Calculated properties

We ran r2SCAN+rVV10 with HSE06 band edges on a Se vacancy defect (VSe) in AsSbSe3 (Pnma, #62) (Wyckoff position 4c at (0.5, 0.25, 0.12), growth conditions giving the defect its lowest formation energy) and found that its formation energy in the +2 charge state with the Fermi level at the valence band maximum is -0.15 eV, its formation energy in the +1 charge state with the Fermi level at the valence band maximum is 0.73 eV, its formation energy in the 0 charge state with the Fermi level at the valence band maximum is 1.39 eV, its formation energy in the -1 charge state with the Fermi level at the valence band maximum is 2.27 eV and its formation energy in the -2 charge state with the Fermi level at the valence band maximum is 2.51 eV. We ran r2SCAN with HSE06 band edges on N on O's site in SrC2O2N2 (R3c) (site 18b at 0.14 0.43 0.81) and found that its transition level ε(+1/0) measured from the VBM is 0.65 eV, its transition level ε(+1/0) measured down from the CBM is 4.73 eV, its transition level ε(0/-1) measured from the VBM is 2.43 eV and its transition level ε(0/-1) measured down from the CBM is 2.95 eV. When the (110) surface of H2Ho (Fm-3m, #225) (H2Ho-terminated, with H2Ho beneath) is calculated with r2SCAN meta-GGA, the work function is 1.76 eV. We ran HSE06 hybrid DFT on ClCrTe (P3m1, #156) and found that its calculated band gap of the monolayer is 1.02 eV. We ran r2SCAN meta-GGA on the (110) surface of Cu2Sc2O5 (Pna21) (ending in CuO over half a plane of Sc2O2 and ScO3, from the bulk band edges) and found that its valence band maximum below the vacuum level is 4.77 eV. We ran r2SCAN+U on a neutral O vacancy in ZnMo2O4 (Fd-3m) (O-rich) and found that its defect formation enthalpy ΔH_f is 4.97 eV. When interstitial O (O_i) in moganite (O2Si) (in the growth limit that most favours this defect) is calculated with r2SCAN with HSE06 band edges, the formation energy in the +1 charge state with the Fermi level at the valence band maximum is 2.44 eV, the formation energy in the 0 charge state with the Fermi level at the valence band maximum is 3.46 eV, the formation energy in the -1 charge state with the Fermi level at the valence band maximum is 7.26 eV and the formation energy in the -2 charge state with the Fermi level at the valence band maximum is 11.99 eV. When the (001) surface of CrPZr (Pnma, #62) (Zr-terminated, with P beneath) is calculated with r2SCAN meta-GGA, the work function is 3.38 eV. We ran r2SCAN meta-GGA on the (001) surface of Mn2NiP2V (Pmc2_1, #26) (V-terminated, with Mn beneath and, on the other side, Mn-terminated, with Ni beneath) and found that its mean surface excess energy per unit area is 1.80 J/m^2 and its mean tensile surface stress τ (in-plane average) is -1.2 N/m. We ran r2SCAN with HSE06 band edges on substitutional Mg on the Cu site (MgCu) in AlCuSeTe (Cc, #9) (in the growth limit that most favours this defect) (remark: further charges may be stable) and found that its midgap formation energy is 1.09 eV. We ran r2SCAN+rVV10 on a substitutionally disordered alloy of Hg0.257Zn0.743Te (F-43m, #216) and found that its average first-neighbour Hg–Te interatomic distance is 2.80 angstrom and its average first-neighbour Zn–Te interatomic distance is 2.64 angstrom. We ran r2SCAN meta-GGA on a neutral S vacancy defect (VS) in Ag4CdGe2S7 (Cc, #9) (4a site (0.16, 0.34, 0.54), S-rich conditions) and found that its defect formation enthalpy ΔH_f is 1.27 eV.